First-principles data

PBE0-D3(BJ) predicts that the gas-phase reaction BMeF2 → BF2 + Me has a d(B-C) to the leaving ligand in the reactant of 1.554 Å, a summed Wiberg-Mayer bond order to the departing ligand of 1.01, a relaxed force constant of the bond that breaks of 402 N/m, a net Bader charge on the leaving group in the reactant of -0.63 e and an unrelaxed electronic dissociation energy of 507 kJ/mol.